Simulation summary

Si(100)-(2×1), with one Cl on each dimer atom, reaction Cl* + BuSH → SBu* + HCl (BuSH = butanethiol), 1.18 nm² cell | r2SCAN+rVV10 (remark: the saddle covers only part of the step) | dTS(H–Cl) of the bond formed in the reaction 2.41 Å | dTS(S–Si) of the bond formed in the reaction 2.31 Å | dTS(Cl–Si) of the bond cleaved in the reaction 2.80 Å | dTS(H–S) of the bond cleaved in the reaction 1.35 Å | lower bound on ν_imag of the transition state 65 cm^-1 | ZPE(TS) − ZPE(separated reactants) 0.05 eV
amorphous InGaZnO4 with 6.9 OH per nm², reaction O-H* + MoO2Cl2 → O-MoO2Cl* + HCl (first ligand exchange), 1.16 nm² cell | r2SCAN+rVV10 (remark: one patch of a glass that a learned potential made) | d(H–Cl) at the TS (bond formed) 1.46 Å | d(Mo–O) at the TS (bond formed) 1.94 Å | TS bond length of the O–H bond that is cleaved 1.32 Å | TS bond length of the Mo–Cl bond that is cleaved 2.88 Å | lower bound on the magnitude of the imaginary frequency at the transition state 426 cm^-1
α-cristobalite SiO₂(101) with 4.9 single Si-OH groups per nm², reaction Zn-O-H* + HfCl4 → Zn-O-HfCl3* + HCl (next cycle's ligand exchange; following O-H* + ZnMe2 → O-ZnMe* + CH4 and then O-ZnMe* + H2O → O-Zn(OH)* + CH4; the grafted Zn is bonded to one O and one OH of the surface), 1.63 nm² surface cell | r2SCAN+rVV10 | d(H–Cl) at the TS (bond formed) 1.54 Å | d(Hf–O) at the TS (bond formed) 1.92 Å | TS bond length of the O–H bond that is cleaved 1.23 Å | TS bond length of the Hf–Cl bond that is cleaved 3.62 Å | lower bound on the magnitude of the imaginary frequency at the transition state 193 cm^-1
β-Si3N4(0001) with 6.0 OH and 6.0 NH per nm², carrying the product of O-H* + MoCl5 → O-MoCl4* + HCl, reaction MoCl4* + H2 → MoHCl3* + HCl, 1.50 nm² cell | r2SCAN+rVV10 (remark: the precursor's own reaction is doubtful; the slab has a lower form) | dTS(H–Cl) of the bond formed in the reaction 1.44 Å | dTS(Mo–H) of the bond formed in the reaction 1.78 Å | H-H separation in the transition state, bond broken in the reaction 1.08 Å | dTS(Mo–Cl) of the bond cleaved in the reaction 2.78 Å | lower bound on ν_imag of the transition state 103 cm^-1 | ZPE(TS) − ZPE(separated reactants) 0.11 eV
amorphous MoO₃, OH coverage 4.1 nm⁻² (native MoOx model), reaction O-H* + HfCpCl3 → O-Hf(C5H5)Cl2* + HCl (HfCpCl3 = trichloro(cyclopentadienyl)hafnium), 1.46 nm² supercell | r2SCAN+rVV10 (remark: one patch of a glass that a learned potential made) | dTS(H–Cl) of the bond formed in the reaction 1.31 Å | dTS(Hf–O) of the bond formed in the reaction 2.26 Å | dTS(O–H) of the bond cleaved in the reaction 1.85 Å | dTS(Hf–Cl) of the bond cleaved in the reaction 2.82 Å | lower bound on ν_imag of the transition state 132 cm^-1 | ZPE(TS) − ZPE(separated reactants) -0.07 eV
(010)-oriented β-Ga₂O₃ with a hydroxylated surface, 5.8 terminal and 5.8 bridge-bonded OH per nm², reaction O-H* + ZnCl2 → O-ZnCl* + HCl (first ligand exchange), 1.37 nm² surface cell | r2SCAN+rVV10 (remark: the saddle covers only a later part of the step) | d(H–Cl) at the TS (bond formed) 1.47 Å | d(Zn–O) at the TS (bond formed) 2.01 Å | TS bond length of the O–H bond that is cleaved 1.41 Å | TS bond length of the Zn–Cl bond that is cleaved 2.85 Å | lower bound on the magnitude of the imaginary frequency at the transition state 680 cm^-1
amorphous Al2O3 with 7.2 OH per nm², reaction O-H* + HfCpCl3 → O-Hf(C5H5)Cl2* + HCl (HfCpCl3 = trichloro(cyclopentadienyl)hafnium), 1.11 nm² cell | r2SCAN+rVV10 (remark: one patch of a glass that a learned potential made; other bonds change too; the slab has a lower form) | dTS(H–Cl) of the bond formed in the reaction 1.49 Å | dTS(Hf–O) of the bond formed in the reaction 1.96 Å | dTS(O–H) of the bond cleaved in the reaction 1.31 Å | dTS(Hf–Cl) of the bond cleaved in the reaction 3.41 Å | lower bound on ν_imag of the transition state 517 cm^-1 | ZPE(TS) − ZPE(separated reactants) -0.09 eV
Cl-covered Si(001)-2×1, reaction H(g) + Cl* → HCl(g) (abstraction by a radical) at a surface Ge atom next to Ge, 2.36 nm² cell | r2SCAN+rVV10 | d(H–Cl) at the TS (bond formed) 1.94 Å | TS bond length of the Ge–Cl bond that is cleaved 2.22 Å | lower bound on the magnitude of the imaginary frequency at the transition state 428 cm^-1